DFT results

Within phonons alone in PBEsol, at 300 K, KZn2As2 [I4/mmm] is found to have an electron mean free path at 300 K of 6.4 nm.
Within r²SCAN, for the best-conducting or the mean polarisation, L12 Mg3In is found to have a lowest plasmon energy ħω_p (highest-conductivity or averaged polarization) of 11.53 eV.
La3MgTa5O18 [P321] was studied in DFT-PBEsol, where its E_f equals -3.14 eV per atom.
pyrochlore yttrium digermanate was studied in DFT-HSE06, where its calculated VBM–CBM gap equals 5.28 eV.
Within r²SCAN+rVV10, TlCl3 [C2/m] is found to have a calculated VBM–CBM gap of 2.54 eV.
Within DFT-r2SCAN, ThTiO4 [I41/a] is found to have a D_calc of 7.27 g/cm3, a decomposition energy ΔEd (compound minus competing phases) of 17 meV per atom and a cohesive energy of 7.41 eV per atom.
PdCuAuZn [Pmmm] was studied in DFT-PBEsol, where its D_calc equals 12.84 g/cm3 and its total DOS at the Fermi energy equals 0.19 per eV per atom.
Sr7Ti9P4O16 [I4mm] was studied in DFT-r2SCAN, where its average volume per atom equals 14.3 Å³/atom.
Within DFT-PBEsol, Na4AlGe [P4/nmm] is found to have a D_calc of 1.85 g/cm3 and a total DOS at the Fermi energy of 0.34 per eV per atom.
Within DFT-r2SCAN, Ruddlesden-Popper Ba2SnO4 [I4/mmm] is found to have a m*_DOS,e of 0.40 m_0, an electron effective mass in the lightest direction of 0.40 m_0, a m*e along the heaviest axis of 0.43 m_0, an energy separation to the next conduction band at the CBM of 1.34 eV, a DOS effective mass md* for holes of 5.85 m_0 and a minimum eigenvalue of the hole effective-mass tensor of 1.66 m_0.
Within DFT-r2SCAN, MgAuGe [F-43m] is found to have an average volume per atom of 19.8 Å³/atom.
PdPt3 [Pm-3m] was studied in DFT-r2SCAN, where its D_calc equals 18.91 g/cm3, its decomposition energy ΔEd (compound minus competing phases) equals -9 meV per atom, its cohesive energy equals 5.31 eV per atom and its total DOS at the Fermi energy equals 1.55 per eV per atom.